First-principles data

[r2SCAN on r2SCAN+rVV10 geometries] (101) surface of α-cristobalite SiO2 with a single-silanol density of 4.9 nm⁻², adsorbed product of the step O-SiMe(OMe)2* + O3 → O-Si(OMe)2(OOOMe)* (earlier: SiMe(OMe)3 binds at O-H and loses OMe as MeOH), adsorbed at an areal density of 0.61/nm² (remark: the product may have lower forms): E_vac(with adsorbate) − E_vac(without adsorbate) = -0.28 eV
[r2SCAN on r2SCAN+rVV10 geometries] fluorinated alpha-Al2O3(0001) with 15.3 × 10¹⁴ bridging F atoms/cm², reacted CH2 (turned into CH2F (with F from the slab, on Al)), adsorbed at an areal density of 0.73/nm² (remark: other products may be lower): E_vac(with adsorbate) − E_vac(without adsorbate) = 0.12 eV